Simulation summary

[rev-vdW-DF2] S2Se2SnZr [P2/m, #10]: ΔHf = -0.9 eV/atom
[GGA-PBE] KSbO3 [R-3]: ΔHf = -1.6 eV/atom
[optB88-vdW] GeSiW [Cm, #8] (remark: doubtful: it includes the strain energy of another functional's geometry): ΔHf = 0.0 eV/atom
[GGA-PBE] Y4Hf2TiSnO14 [C2/m]: ΔHf = -3.3 eV/atom
[PET-OMat-S (machine-learned potential)] ordered In0.75Al0.125Ga0.125N [Cm, #8]: ΔHf = 0.1 eV/atom
[GGA-PBE] B2CNbV2 [P-3m1, #164]: ΔHf = -0.5 eV/atom
[revTPSS] Ge4STeSe2, sheet (remark: doubtful: it includes the strain energy of another functional's geometry): ΔHf = -0.2 eV/atom
[PET-MAD-S 1.6 (machine-learned potential)] ordered Tl2CTe0.5Se0.25S0.25 [R3m, #160]: ΔHf = 0.7 eV/atom
[GGA-PBEsol] NiIr2Si6 [Immm]: ΔHf = -0.5 eV/atom
[PET-OMAD-S+D3(BJ) (machine-learned potential)] ordered Al0.625Ga0.375Te0.375Se0.375S0.25 [Pm, #6]: ΔHf = -0.5 eV/atom
[GGA-PBE] MgO3Si [C2/m, #12]: ΔHf = -2.8 eV/atom; vs measured: MgO3Si (enstatite, Pbca): formation enthalpy -1545.6 kJ/mol, or -3.2038 eV/atom (298.15 K)
[optB88-vdW] Ge2RbRu2 [Fddd, #70] (remark: doubtful: it includes the strain energy of another functional's geometry): ΔHf = -0.1 eV/atom
[r2SCAN+rVV10] PtMo3Te4Se4 [Pm] (remark: doubtful: it includes the strain energy of another functional's geometry): ΔHf = -0.3 eV/atom
[LDA] ordered PbS0.8Se0.2 [I4/mmm, #139]: ΔHf = -0.6 eV/atom
[r²SCAN] La7Sc [P-6m2]: ΔHf = 0.0 eV/atom
[MACE-MPA-0 (machine-learned potential)] K4O4Pb [P-1, #2]: ΔHf = -1.4 eV/atom
[GGA-PBEsol] ordered NbAs0.5P0.5 [Imm2, #44] (remark: doubtful: it includes the strain energy of another functional's geometry): ΔHf = -0.9 eV/atom
[GGA-PBEsol] Ag3AsCa3P2 [P-62c, #190]: ΔHf = -0.8 eV/atom
[optB88-vdW] Sn5S7Se3 [Cm] (remark: doubtful: it includes the strain energy of another functional's geometry): ΔHf = -0.4 eV/atom
[GGA-PBE] ordered Al0.8Ga0.2As0.6Sb0.4 [R3m, #160]: ΔHf = -0.3 eV/atom
[GGA-PBE] NTi: ΔHf = -1.7 eV/atom; vs measured: formation enthalpy -336.2 kJ/mol (B1, 298 K)
[r²SCAN] Sn3GeSi8 [C2]: ΔHf = 0.1 eV/atom
[GGA-PBEsol] galena (PbS): ΔHf = -0.6 eV/atom; vs measured: formation enthalpy -100 kJ/mol (298 K)
[SevenNet-l3i5 (machine-learned potential)] Ag11CuSn4 [Pmm2]: ΔHf = 0.0 eV/atom
[r²SCAN] Cd9HgS12Zn2 [Cm, #8]: ΔHf = -0.8 eV/atom
[GGA-PBEsol] NiPdSi2 [P21/m, #11] (remark: doubtful: it includes the strain energy of another functional's geometry): ΔHf = -0.5 eV/atom
[GGA-PBE] AsBa4Bi [Cmcm, #63]: ΔHf = -0.8 eV/atom
[rev-vdW-DF2] Hf3S2Se2Te2 [C2/m, #12], sheet, 1-layer: ΔHf = -1.2 eV/atom
[WC] ordered PtSi0.5Ge0.5 [Pmc21, #26] (remark: doubtful: it includes the strain energy of another functional's geometry): ΔHf = -0.6 eV/atom
[GGA-PBE] I2Pb [P42/mnm, #136] (remark: doubtful: it includes the strain energy of another functional's geometry): ΔHf = -0.8 eV/atom; vs measured: I2Pb (P-3m1): formation enthalpy -175.48 kJ/mol (298 K)
[GGA-PBEsol] ordered Cd0.5Mg0.5S0.5Se0.5 [R3m, #160]: ΔHf = -1.0 eV/atom
[PBEsol+D3] HgSeSnTe [R3m, #160] (remark: doubtful: it includes the strain energy of another functional's geometry): ΔHf = -0.1 eV/atom